Simulation summary

According to PET-MAD-S 1.6 (machine-learned potential), C7 Ta6 Zr1 (space group C2/m) (+1% biaxial strain in the (001) plane) has an energy relative to the unstrained cell of 3.176 meV/atom and a mean in-plane stress, positive in tension of 4.468 GPa.
At the r2SCAN+D4 level, LuAu2 (space group P6/mmm) (+3.6% uniaxial strain along [0001], other dimensions held) (remark: doubtful) shows an energy relative to the unstrained cell of 10.08 meV/atom.